The point defect I_Cl (next to 6 Cs) in Ag2Br2Cl3Cs3 (space group Fmmm) (1 out of 9) was studied in HSE06, where its substitutional energy equals 0.6 eV.
A (001)-oriented surface of PtPd8Sn2 intermetallic (space group Immm) (film thickness 11.8 Å) was studied in r²SCAN+SOC, where its work function φ equals 4.8 eV.
The point defect Mg_Zn (next to 3 Pt and 5 Zn) in Ca3Pt4Zn7 intermetallic (space group P-1) (1 out of 14) was studied in r²SCAN+SOC (remark: doubtful: it includes the strain energy of another functional's geometry), where its substitutional energy equals -0.1 eV.
The neutral point defect V_La in LiLaGe2 (lithium lanthanum germanide) (space group Pnma) (32 atoms per supercell) was studied in r2SCAN, where its density of states N(E) averaged over approximately EF ± 0.4 eV equals 0.221 states/eV per atom.
A (101)-oriented surface of NiCu2Zn3 intermetallic (space group P4/mmm) (film thickness 10.4 Å) was studied in LDA (remark: doubtful: it includes the strain energy of another functional's geometry), where its surface formation energy equals 1.8 J/m^2.
Within PBEsol, a (001)-oriented surface of BaAs3 (barium arsenide) (space group P21/c) (film thickness 8.5 Å) is found to have a surface formation energy of 0.5 J/m^2.
The neutral point defect Zn_Au in Au4Zn3In intermetallic (space group P4/mmm) (32-atom host supercell, chemical potentials taken from the elemental phases) was studied in mBEEF (remark: doubtful: it includes the strain energy of another functional's geometry), where its formation energy equals 0.3 eV.
A (100)-oriented surface of SrMnSb2 (strontium manganese antimonide) (space group P4/nmm) (film thickness 4.4 Å) was studied in BLYP (remark: not the ground state; doubtful: it includes the strain energy of another functional's geometry), where its surface formation energy equals 0.3 J/m^2.
Within PBEsol+DMFT, the point defect Ni_Co in Mn7Co intermetallic (space group Fm-3m) (1 out of 4) is found to have a largest long-lived d-shell local moment in the paramagnetic state of 0.656 μ_B and a max. instantaneous d moment of 2.118 μ_B.
The (100) surface of Pd3AuIn (space group Cmcm) (6.9 Å film) was studied in r2SCAN, where its surface formation energy equals 1.2 J/m^2.
The point defect In_Mo (site 4 of 4) in Mo4S7Te (space group P3m1) (1 out of 12) was studied in MACE-MPA-0+D3(BJ) (machine-learned potential), where its substitutional energy equals 3.3 eV.
Within HSE06, Cd2ZnTe3 (cadmium zinc telluride) (space group Cc) is found to have a calculated max. energy gap near EF of 1.672 eV and a calculated E_LUMO − E_HOMO of 1.672 eV.
Within HISS, a (110)-oriented surface of VNi2Zn intermetallic (space group P4/mmm) (film thickness 7.2 Å) is found to have a calculated band gap Eg of 0.0 eV.
Within revM11, the neutral point defect Sb_As (site 1 of 3) in As3BGa4Sb2 (space group Cm) (30 atoms per supercell) is found to have a calculated max. energy gap near EF of 4.909 eV and a calculated E_LUMO − E_HOMO of 4.909 eV.
A (110)-oriented surface of MgScHfFe intermetallic (space group P4mm) (film thickness 10.8 Å) was studied in PBEsol+DMFT, where its largest long-lived d-shell local moment in the paramagnetic state equals 0.223 μ_B, its max. instantaneous d moment equals 1.740 μ_B and its quasiparticle mass enhancement factor m*/mb equals 1.136.
LaCoC (lanthanum cobalt carbide) (space group P21/c) was studied in r2SCAN, where its V/N equals 16 Å³ per atom.